Calculated properties

Compound; Symmetry; Theory; Remark; Result; expt.
Ba2TeCl2; #164; hybrid DFT (HSE06); -; "calculated minimum direct band gap 4.02 eV; calculated E_g^SOC 3.48 eV; calculated minimum direct band gap with spin-orbit coupling 3.83 eV"; -
TlGa3Cl8; C2/m; hybrid DFT (HSE06); -; "calculated minimum direct band gap 4.85 eV; calculated E_g^SOC 4.67 eV; calculated minimum direct band gap with spin-orbit coupling 4.72 eV"; -
NaSCN·2H2O; #15; hybrid DFT (HSE06); -; "calculated minimum direct band gap 5.37 eV; calculated E_g^SOC 5.30 eV"; -
CdGe2O5; #2; hybrid DFT (HSE06); -; "calculated minimum direct band gap 3.76 eV; calculated E_g^SOC 3.61 eV"; -
LaC2BrO6; #15; hybrid DFT (HSE06); -; "calculated minimum direct band gap 5.01 eV; calculated E_g^SOC 4.93 eV"; -
thallium selenoiodide; #128; hybrid DFT (HSE06); -; "calculated minimum direct band gap 1.91 eV; calculated E_g^SOC 1.66 eV; calculated minimum direct band gap with spin-orbit coupling 1.66 eV"; band gap = 1.86 eV (tetragonal, direct), band gap = 1.86 eV (single crystal, indirect)
Y2Ag3SbSe6; #12; hybrid DFT (HSE06); -; "calculated minimum direct band gap 1.62 eV; calculated E_g^SOC 1.11 eV; calculated minimum direct band gap with spin-orbit coupling 1.56 eV"; -
Ca3Si2As4; C2/c; hybrid DFT (HSE06); -; "calculated minimum direct band gap 1.43 eV; calculated E_g^SOC 1.41 eV"; -
K4CdO3; Cc; hybrid DFT (HSE06); -; "calculated minimum direct band gap 2.41 eV; calculated E_g^SOC 2.41 eV"; -
C8H7KO2S; P21/c; hybrid DFT (HSE06); -; "calculated minimum direct band gap 4.31 eV; calculated E_g^SOC 4.31 eV"; -
LaHCl2; #160; r²SCAN+rVV10; -; calculated minimum direct band gap 4.78 eV; -
HgP; #166; r²SCAN+rVV10; -; "calculated minimum direct band gap 0.80 eV; calculated E_g^SOC 0.18 eV; calculated minimum direct band gap with spin-orbit coupling 0.72 eV"; -
Rb2NpS3; #12; r²SCAN+rVV10; -; "calculated minimum direct band gap 1.24 eV; calculated E_g^SOC 1.01 eV"; -
InGeO3; C2/c; hybrid DFT (HSE06); -; "calculated minimum direct band gap 2.87 eV; calculated E_g^SOC 2.87 eV"; -
Cs3La2TbS6; #12; hybrid DFT (HSE06); 4f levels left out; calculated minimum direct band gap 3.39 eV; -
ThI2Br2; #12; hybrid DFT (HSE06); -; "calculated minimum direct band gap 3.85 eV; calculated E_g^SOC 3.54 eV; calculated minimum direct band gap with spin-orbit coupling 3.68 eV"; -